Calculated properties

S substituting for Sc at the coincidence interface of Al3Sc(111) with two sheets of graphene, solute coverage of one atom per 0.87 nm², surface unit cells matched 3:16, relative rotation 30°, 1.8% and 1.8% strain on graphene by rev-vdW-DF2 (remark: not checked against measurements; an idealized interface, with no sites tried inside the graphene; the solute relaxes over 1 Å off that site) → segregation energy from a substitutional site in bulk Al3Sc (negative if bound) (most stable site) -1.65 eV
Cl substituting for Al at the Σ5 (210)[001] symmetric tilt grain boundary in L1_2-Al3Sc, A = 1.12 nm² per solute by RPBE (remark: not checked against measurements) → segregation energy from a substitutional site in bulk Al3Sc (negative if bound) (most stable site) -1.27 eV
Cl substituting for Al at the metastable form of the coincidence interface of Al3Sc(111) with N-terminated wurtzite AlN(000-1), solute coverage 1 atom per 1.16 nm², 4:13 coincidence cell, 13.9° rotation, AlN strained 3.2% and 3.2% by RPBE (remark: not checked against measurements; an idealized interface, with no sites tried inside the AlN; the clean interface may be only metastable; the solute relaxes over 1 Å off that site) → segregation energy from a substitutional site in bulk Al3Sc (negative if bound) (most stable site) -2.08 eV
Cl in place of an interfacial Sc atom in the Al3Sc(111)/Ru(0001) coincidence cell, interfacial solute density of one atom per 0.87 nm², 3:13 surface cells in coincidence at 16.1°, ruthenium layer strained by 2.7% and 2.7% by r2SCAN (remark: not checked against measurements; an idealized interface, with no sites tried inside the Ru) → segregation energy from a substitutional site in bulk Al3Sc (negative if bound) (most stable site) -1.28 eV